First-principles data

PBEsol ΔSCF on r2SCAN+rVV10 geometries run on clean TiN(100), surface Ti atom (bonded to 5 N, and to O of the adsorbate; 0.1 Å below the adsorbate-free surface's top heavy atom) beside intact adsorbed iPrOH, coverage 0.86 per nm² (remark: its lab check passed, but had no case like this) finished: XPS chemical shift of Ti 2p3/2 from the substrate component = 0.13 eV